First-principles data

PBEsol (partly with r2SCAN force constants) + T-matrix and Boltzmann transport predicts that K on Si's site in 4H-SiC (P63mc) (4H polytype, quasi-cubic (k) Si site, charge +1, 2 unpaired electrons, no free-carrier scattering, 1e20 defects/cm³, averaged over directions) (remark: the same calculation in r2SCAN missed its lab check on dopants that give free carriers; the defect's scattering is probably a little low; leaves out scattering by the defect's spin or reorientation; from a small supercell, whose images affect the defect strongly) has a reduction of the lattice thermal conductivity at 300 K of 72 % and an added thermal resistivity at 300 K of 5.9 m K/kW. r2SCAN + T-matrix and Boltzmann transport predicts that Ir incorporated on the Al sublattice (IrAl) in AlN (aluminium nitride) (q = -1, S = 3/2, n_def = 1×10²⁰ cm⁻³, without phonon–carrier scattering, orientational average) (remark: this method missed its lab check on dopants that give free carriers; the defect's scattering is probably a little low; leaves out scattering by the defect's spin or reorientation) has a reduction of the lattice thermal conductivity at 300 K of 67 % and an added thermal resistivity at 300 K of 6.0 m K/kW. HSE06 (partly with r2SCAN force constants) + T-matrix and Boltzmann transport predicts that P incorporated on the O sublattice (PO) in cubic indium sesquioxide (charge state +3, off-site P (interstitial–vacancy-like), free-carrier scattering neglected, defect concentration 1×10²⁰ cm⁻³) (remark: the same calculation in r2SCAN missed its lab check on dopants that give free carriers; the defect's scattering is probably a little low) has a reduction of the lattice thermal conductivity at 300 K of 40 % and an added thermal resistivity at 300 K of 52 m K/kW. PBEsol (partly with r2SCAN force constants) + T-matrix and Boltzmann transport predicts that Fe incorporated on the Al sublattice (FeAl) in zinc blende aluminum monophosphide (neutral charge state, spin moment 5 μ_B, defect density 1×10²⁰ cm⁻³) (remark: the same calculation in r2SCAN missed its lab check; leaves out scattering by the defect's spin or reorientation) has a reduction of the lattice thermal conductivity at 300 K of 35 % and an added thermal resistivity at 300 K of 6.5 m K/kW. HSE06 (partly with r2SCAN force constants) + T-matrix and Boltzmann transport predicts that Ge incorporated on the Te sublattice (GeTe) in ZnTe (zinc telluride) (charge state -2, free-carrier scattering neglected, defect concentration 1 × 10²⁰ cm⁻³) (remark: the same calculation in r2SCAN missed its lab check on dopants that give free carriers; the defect's scattering is probably a little low; the change in the bonds probably reaches beyond the atoms calculated) has a reduction of the lattice thermal conductivity at 300 K of 19 % and an added thermal resistivity at 300 K of 13 m K/kW. r2SCAN + T-matrix and Boltzmann transport gives interstitial Na (Na_i) in InP (indium monophosphide) (charge state +1, free-carrier scattering neglected, defect concentration 1 × 10²⁰ cm⁻³) (remark: this method missed its lab check on dopants that give free carriers; the defect's scattering is probably a little low) a reduction of the lattice thermal conductivity at 300 K of 46 % and an added thermal resistivity at 300 K of 13 m K/kW. r2SCAN + T-matrix and Boltzmann transport predicts that interstitial Si (Si_i) in cubic boron monoarsenide (with 1 × 10²⁰ cm⁻³ of charge-neutral defects) (remark: this method missed its lab check; its structure depends on the supercell's size) has a reduction of the lattice thermal conductivity at 300 K of 94 % and an added thermal resistivity at 300 K of 11 m K/kW. PBEsol (partly with r2SCAN force constants) + T-matrix and Boltzmann transport gives interstitial As (As_i) in cubic boron monophosphide (charge state +1, free-carrier scattering neglected, defect concentration 1 × 10²⁰ cm⁻³) (remark: the same calculation in r2SCAN missed its lab check on dopants that give free carriers; from a small supercell, whose images affect the defect strongly) a reduction of the lattice thermal conductivity at 300 K of 75 % and an added thermal resistivity at 300 K of 6.1 m K/kW. PBEsol (partly with r2SCAN force constants) + T-matrix and Boltzmann transport gives Mn incorporated on the Zn sublattice (MnZn) in rhombohedral ZnInGaO4 (IGZO) (R3m, rhombohedral) (orientationally averaged, ordered configuration, 1×10²⁰ cm⁻³ defects in the +3 charge state with 2 unpaired electrons each, without scattering by free carriers) (remark: the same calculation in r2SCAN missed its lab check on dopants that give free carriers; the defect's scattering is probably a little low; leaves out scattering by the defect's spin or reorientation; the real, disordered material conducts heat much less well; probably a little high, from the phonon mesh) a reduction of the lattice thermal conductivity at 300 K of 30 % and an added thermal resistivity at 300 K of 19 m K/kW. PBEsol (partly with r2SCAN force constants) + T-matrix and Boltzmann transport predicts that interstitial Au (Au_i) in zinc blende Ge0.5Si0.5 (ordered approximant, net defect charge +1 e, 1×10²⁶ defects/m³, e-ph scattering omitted) (remark: the same calculation in r2SCAN missed its lab check on dopants that give free carriers; may not be converged in the phonon mesh; the real, disordered material conducts heat much less well; rough, as an atom is too loosely held to be harmonic) has a reduction of the lattice thermal conductivity at 300 K of 78 % and an added thermal resistivity at 300 K of 33 m K/kW. HSE06 (partly with r2SCAN force constants) + T-matrix and Boltzmann transport predicts that vanadium incorporated on the Zn sublattice in ZnO (zinc monoxide) (q = +1, S = 2/2, n_def = 1×10²⁰ cm⁻³, without phonon–carrier scattering, orientational average) (remark: the same calculation in r2SCAN missed its lab check on dopants that give free carriers; the defect's scattering is probably a little low; leaves out scattering by the defect's spin or reorientation) has a reduction of the lattice thermal conductivity at 300 K of 8.4 % and an added thermal resistivity at 300 K of 1.7 m K/kW. r2SCAN + T-matrix and Boltzmann transport predicts that N on Sb's site in AlSb (F-43m) (charge -1, 1 unpaired electron, no free-carrier scattering, 1e20 defects/cm³) (remark: this method missed its lab check on dopants that give free carriers; the defect's scattering is probably a little low; leaves out scattering by the defect's spin or reorientation) has a reduction of the lattice thermal conductivity at 300 K of 63 % and an added thermal resistivity at 300 K of 27 m K/kW. r2SCAN + T-matrix and Boltzmann transport gives C incorporated on the In sublattice (CIn) in InN (indium mononitride) (q = +1, C relaxed off-site, no electron–phonon scattering, defect density 1e20 cm⁻³, isotropic average) (remark: this method missed its lab check on dopants that give free carriers; the defect's scattering is probably a little low) a reduction of the lattice thermal conductivity at 300 K of 78 % and an added thermal resistivity at 300 K of 31 m K/kW. HSE06 (partly with r2SCAN force constants) + T-matrix and Boltzmann transport gives Si on Zr's site in monoclinic ZrO2 (P21/c) (neutral, Si relaxed off the site, 1e20 defects/cm³, averaged over directions) (remark: the same calculation in r2SCAN missed its lab check; the host's anharmonic force constants fit less well than usual) a reduction of the lattice thermal conductivity at 300 K of 20 % and an added thermal resistivity at 300 K of 24 m K/kW. PBEsol (partly with r2SCAN force constants) + T-matrix and Boltzmann transport predicts that Se on O's site in rutile SnO2 (P42/mnm) (neutral, Se relaxed off the site, 1e20 defects/cm³, averaged over directions) (remark: the same calculation in r2SCAN missed its lab check) has a reduction of the lattice thermal conductivity at 300 K of 32 % and an added thermal resistivity at 300 K of 12 m K/kW. PBEsol (partly with r2SCAN force constants) + T-matrix and Boltzmann transport predicts that interstitial Cl in BN (F-43m) (charge +1, no free-carrier scattering, 1e20 defects/cm³) (remark: the same calculation in r2SCAN missed its lab check on dopants that give free carriers; the defect's scattering is probably a little low; may not be converged in the phonon mesh; from a small supercell, whose images affect the defect strongly; rough, as an atom is too loosely held to be harmonic; rough, as its distortion may be an artifact of one k-point) has a reduction of the lattice thermal conductivity at 300 K of 71 %. PBEsol (partly with r2SCAN force constants) + T-matrix and Boltzmann transport predicts that P incorporated on the N sublattice (PN) in β-trisilicon tetranitride (Wyckoff 6h (N), charge -2, P off-centre, without free-carrier scattering, 1e20 cm⁻³ defects, averaged over crystal directions) (remark: the same calculation in r2SCAN missed its lab check on dopants that give free carriers; the defect's scattering is probably a little low; this method makes the pure crystal's conductivity far too high; a defect's relative effect may be much too large) has a reduction of the lattice thermal conductivity at 300 K of 59 %. r2SCAN + T-matrix and Boltzmann transport gives substitutional Bi (BiC) in cubic C (carbon) (Fd-3m, cubic) (charge state q = 0, spin S = 1/2, defect density 1×10²⁰ cm⁻³) (remark: this method missed its lab check; leaves out scattering by the defect's spin or reorientation) a reduction of the lattice thermal conductivity at 300 K of 85 % and an added thermal resistivity at 300 K of 2.4 m K/kW.